DFT results

According to r²SCAN, alpha-NaCuPO<sub>4</sub> has a formation energy of -1.97 eV/atom.
At the r²SCAN+U level, Sr2Ni(BO3)2 in C2/m shows a formation energy of -2.77 eV/atom.
According to r²SCAN+U+rVV10, Cs<sub>2</sub>KMn<sub>3</sub>Cl<sub>9</sub> in R3m, no. 160 has a formation energy of -1.95 eV/atom.
According to r²SCAN+U, K<sub>2</sub>NpF<sub>8</sub> in I4/mmm, no. 139 has a formation energy of -3.13 eV/atom.
At the r²SCAN level, FeAuSn<sub>2</sub> in P-3m1, no. 164 shows a formation energy of 0.02 eV/atom.
According to r²SCAN+rVV10, ScInO<sub>2</sub>Cl<sub>2</sub> in Pmm2, no. 25 has a formation energy of -2.49 eV/atom.
According to r²SCAN, Co<sub>12</sub>Pt<sub>17</sub> in I-43m, no. 217 has a formation energy of -0.08 eV/atom.
Experimentally, Cu3Sn (phase not stated) has a formation enthalpy of -8 kcal/mol. At the r²SCAN level, Cu<sub>3</sub>Sn in Cmcm, no. 63 shows a formation energy of 0.03 eV/atom.
According to r²SCAN+U, AcScPuO<sub>6</sub> in P-31c, no. 163 has a formation energy of -3.33 eV/atom.
At the r²SCAN+U level, LaNiNpO<sub>6</sub> in P-31c, no. 163 shows a formation energy of -2.62 eV/atom.
At the r²SCAN+rVV10 level, MnPdTe<sub>6</sub> in R-3, no. 148 shows a formation energy of -0.16 eV/atom.
At the r²SCAN level, Sc<sub>2</sub>MnAl<sub>3</sub> in P6<sub>3</sub>/mmc, no. 194 shows a formation energy of -0.50 eV/atom.
At the r²SCAN level, Ca<sub>2</sub>SnO<sub>4</sub> (calcium orthostannate) in P4<sub>2</sub>/ncm, no. 138 shows a formation energy of -2.66 eV/atom.
According to r²SCAN+rVV10, Na3PuBr6 in R3 has a formation energy of -1.83 eV/atom.
According to r²SCAN, RbBeTiS<sub>3</sub> in Cmcm, no. 63 has a formation energy of -1.46 eV/atom.
At the r²SCAN level, Hf2Ru12P7 in P-6 shows a formation energy of -0.76 eV/atom.